{"compound": "NH2/NH-terminated β-Si3N4(0001) (6.0 NH2/nm², 6.0 NH/nm²)", "system": "etch step (*N)2(*NH)GeF + HCl(g) → (*N)2GeClF···*NH2 (HCl adding across the Ge-N back bond (to *NH); Ge in place of the reacting Si atom), 1.50 nm² cell", "method": "r2SCAN+rVV10", "remark": "charges from the smooth valence density", "total Bader charge of the atoms that came from the gas (with the products adsorbed) [e]": -0.16}
{"compound": "α-cristobalite SiO2(101) surface with a coverage of 4.9 F/nm²", "system": "etch step (*O)3SiF + CHF3(g) → (*O)2SiF2 + *OCHF2 (CHF3 breaking the Si-O back bond), 1.63 nm² cell", "method": "r2SCAN+rVV10", "remark": "charges from the smooth valence density", "total Bader charge of the atoms that came from the gas (at the transition state) [e]": -0.01, "total Bader charge of the atoms that came from the gas (with the products adsorbed) [e]": -0.25}